| crystal | space group | theory | lowest E_f (antisite pair) [eV] |
|---|---|---|---|
| Al₆Fe | Cmcm | r2SCAN | 1.52 |